Calculated properties

Compound	System	Method	Remark	Core-level Cu 2p3/2 binding energy (from the Fermi level, calibrated to one measured line) [eV]	Core-level Cu 2p3/2 binding-energy shift (relative to the substrate's own line) [eV]
uncovered (111) face of copper	surface Cu atom (bonded to 9 Cu, and to C of the adsorbate; 0.1 Å above the adsorbate-free surface's top heavy atom; one of 3 alike) beside reacted ZnEt2 (split into C2H5Zn (on Cu) and C2H5 (on Cu)), surface coverage 0.67 nm⁻²	RPBE ΔSCF on r2SCAN+rVV10 geometries	its lab check passed, but had no case like this; other products may be lower	932.63	-0.18